We ran HSE06 ΔSCF on r²SCAN+rVV10 geometries on an N atom (bonded to 2 C and Ta, and to Al of the surface) of intact adsorbed Ta(NMe2)5 on amorphous Al2O3 with 7.2 OH per nm² (coverage 0.45 per nm²) (remark: its lab check passed, but had no case like this; one small patch, and a learned potential made the glass; the surface is metastable, as it has a lower form; partly dissociated, with a bond stretched by over 18%; at best metastable, as a reacted form is lower; a bond of the surface opens) and found that its BE(N 1s) relative to E$_{vac}$ of the surface prior to adsorption (single-line experimental calibration) is 403.21 eV.
When an N atom (in C10H24N3W; bonded to 2 C and W, and to Hf of the surface) of the adsorbed product of the step O-H* + W(NtBu)2(NMe2)2 → O-W(NtBu)2(NMe2)* + HNMe2 on hydroxylated monoclinic HfO$_2$($\bar{1}$11) surface (2.3 terminal OH/nm², 2.3 bridging OH/nm²) (coverage 0.76 per nm²) is calculated with PBEsol ΔSCF on r²SCAN+rVV10 geometries (remark: its lab check passed, but had no case like this; the product may have lower forms), the BE(N 1s) relative to E$_{vac}$ of the surface prior to adsorption (single-line experimental calibration) is 403.55 eV.
We ran PBEsol ΔSCF on r²SCAN+rVV10 geometries on a surface N atom (bonded to 2 Si, and to Ti of the adsorbate; 0.3 Å below the adsorbate-free surface's top heavy atom; N-Si 1.70 to 1.75 Å, N-adsorbate Ti 2.13 Å; one of 2 alike) beside reacted Ti(NMe2)4 (split into C6H18N3Ti (on N and Si) and C2H6N (on Si)) on bare (0001) face of beta-Si$_3$N$_4$ (coverage 0.67 per nm²) (remark: its lab check passed, but had no case like this; the surface is metastable, as it has a lower form; other products may be lower) and found that its BE(N 1s) relative to E$_{vac}$ of the surface prior to adsorption (single-line experimental calibration) is 402.32 eV and its ΔE$_B$(N 1s) relative to the substrate line is -0.49 eV.
When an N atom (bonded to 2 C and W) of intact adsorbed W(NtBu)2(NMe2)2 on bare (001) surface of C54-TiSi$_2$ (coverage 0.64 per nm²) is calculated with PBEsol ΔSCF on r²SCAN+rVV10 geometries (remark: its lab check passed, but had no case like this; the thin slab distorts; the surface is metastable, as it has a lower form; partly dissociated, with a bond stretched by over 18%; a bond of the surface opens), the N 1s core-level binding energy relative to E$_F$ (calibrated against one experimental peak) is 397.88 eV.
When a surface N atom (bonded to 5 Ti, and to W of the adsorbate; level with the adsorbate-free surface's top heavy atom) beside intact adsorbed WCl5 on bare TiN(100) (coverage 0.86 per nm²) is calculated with r²SCAN ΔSCF on r²SCAN+rVV10 geometries (remark: its lab check passed, but had no case like this), the N 1s core-level binding energy relative to E$_F$ (calibrated against one experimental peak) is 397.78 eV, the ΔE$_B$(N 1s) relative to the substrate line is 0.56 eV, the N 1s BE shift from the substrate line (initial-state part only) is 0.60 eV and the ΔBE_final(N 1s) vs. substrate peak is -0.04 eV.
We ran HSE06 ΔSCF on r²SCAN+rVV10 geometries on an N atom (in C4H10N; bonded to 2 C, and to Si of the surface) of reacted SiH2(NEt2)2 (split into C4H12NSi (on Si) and C4H10N (on Si)) on bare Si(100) slab with p(2×2) dimer buckling (coverage 0.42 per nm²) (remark: its lab check passed, but had no case like this; other products may be lower) and found that its BE(N 1s) relative to E$_{vac}$ of the surface prior to adsorption (single-line experimental calibration) is 402.81 eV.
When a surface N atom (bonded to 2 H and Al, and to Ti of the adsorbate; 0.1 Å above the adsorbate-free surface's top heavy atom; one of 2 alike) beside intact adsorbed TiCl4 on AlN(10$\bar{1}$0) surface with every topmost Al capped by one NH$_2$ and every topmost N by one H (coverage 1.08 per nm²) is calculated with HSE06 ΔSCF on r²SCAN+rVV10 geometries (remark: its lab check passed, but had no case like this), the BE(N 1s) relative to E$_{vac}$ of the surface prior to adsorption (single-line experimental calibration) is 402.57 eV and the ΔE$_B$(N 1s) relative to the substrate line is 1.64 eV.
We ran r²SCAN ΔSCF on r²SCAN+rVV10 geometries on an N atom (bonded to 2 C and Si) of intact adsorbed SiH3(NEt2) on Ru(0001) with 1 ML of H in fcc sites (coverage 0.99 per nm²) (remark: its lab check passed, but had no case like this) and found that its N 1s core-level binding energy relative to E$_F$ (calibrated against one experimental peak) is 398.15 eV.